First-principles data

With r2SCAN meta-GGA, we obtain for MnFe5Ni4 [Pmmm] (remark: doubtful) a Hill shear modulus of 56.46 GPa, an E_VRH of 152.8 GPa, a Poisson's ratio (Hill) of 0.353, a longitudinal wave speed c_L in a polycrystal of 5.519 km/s, an isotropic aggregate V_S of 2.630 km/s and a Debye temperature from elastic wave velocities of 389.4 K.

With PET-OMAD-S+D3(BJ) (machine-learned potential), we obtain for ordered GaTe₀.₅S₀.₅ [C2/m, monoclinic] a Hill shear modulus of 20.25 GPa, an E_VRH of 51.16 GPa and a Poisson's ratio (Hill) of 0.263.

With PET-OMat-S (machine-learned potential), we obtain for Al₇Cu₃Ru₄ [P4/mmm, tetragonal] a Hill shear modulus of 89.13 GPa, an E_VRH of 224.8 GPa, a C11 of 254.3 GPa, a C12 of 118.0 GPa, a C13 of 101.0 GPa and a C33 of 263.7 GPa.

Calculations on PtTa₈ [I4/mmm, tetragonal] with EAM (force field) yield a Hill shear modulus of 63.58 GPa, an E_VRH of 171.7 GPa, a C11 of 249.4 GPa, a C12 of 163.2 GPa, a C13 of 161.1 GPa and a C33 of 249.0 GPa.